Computed values

r²SCAN run on BrClF8K2 (Immm, orthorhombic) finished: occupation n_2p per F atom = 5.5, VBM-referenced center of mass of the occupied F 2p partial DOS = -3.11 eV
r²SCAN+rVV10 run on BiPb2Rb2Sb (P3m1, trigonal) finished: occupation n_4p per Rb atom = 6.0, VBM-referenced center of mass of the occupied Rb 4p partial DOS = -12.42 eV, occupation n_6s per Pb atom = 1.8, VBM-referenced center of mass of the occupied Pb 6s partial DOS = -8.34 eV, occupation n_6p per Pb atom = 2.5, VBM-referenced center of mass of the occupied Pb 6p partial DOS = -2.17 eV
r²SCAN+rVV10 run on 4H-lead(II) iodide finished: occupation n_6s per Pb atom = 2.0, VBM-referenced center of mass of the occupied Pb 6s partial DOS = -6.92 eV, occupation n_6p per Pb atom = 1.6, occupation n_5p per I atom = 5.3, VBM-referenced center of mass of the occupied I 5p partial DOS = -1.56 eV
r²SCAN+rVV10 run on C6H12BO4N2Br (P1) finished: occupation n_2p per O atom = 4.7, VBM-referenced center of mass of the occupied O 2p partial DOS = -4.18 eV, occupation n_2p per N atom = 4.0, VBM-referenced center of mass of the occupied N 2p partial DOS = -5.88 eV, occupation n_4p per Br atom = 5.7, VBM-referenced center of mass of the occupied Br 4p partial DOS = -0.15 eV
r²SCAN run on SrIrIn6 (Pmma) finished: occupation n_5d per Ir atom = 8.1, occupied Ir 5d band centre relative to EF = -3.04 eV, occupation n_5s per In atom = 1.1, occupied In 5s band centre relative to EF = -5.70 eV, occupation n_5p per In atom = 2.1, occupied In 5p band centre relative to EF = -3.37 eV
r²SCAN run on Ga2Y3Zn3 (Cmcm, orthorhombic) finished: occupation n_4p per Ga atom = 3.0, occupied Ga 4p band centre relative to EF = -2.31 eV
r²SCAN run on Ca2P3PdZn2 (P63/mmc, hexagonal) finished: occupation n_4d per Pd atom = 9.4, occupied Pd 4d band centre relative to EF = -3.27 eV, occupation n_3d per Zn atom = 10, occupied Zn 3d band centre relative to EF = -7.17 eV, occupation n_3p per P atom = 4.6, occupied P 3p band centre relative to EF = -2.73 eV
r²SCAN run on CaScSe4Y2 (P2/m, monoclinic) finished: occupation n_4d per Y atom = 2.2, occupation n_3d per Sc atom = 1.9, occupied Sc 3d band centre relative to EF = -2.94 eV, occupation n_4p per Se atom = 4.8, occupied Se 4p band centre relative to EF = -5.08 eV